GGA-PBEsol predicts that tetragonal VCuCd2 (P4/mmm, tetragonal) (in the VCuGa2 lattice) (remark: doubtful: a control may not isolate what it is meant to, or may not be quite as described) has a bulk modulus B of 284 GPa.

MACE-MPA-0 (machine-learned potential) predicts that rhombohedral Be2IrZnO6 (R-3, rhombohedral) has a bulk modulus B of 137 GPa.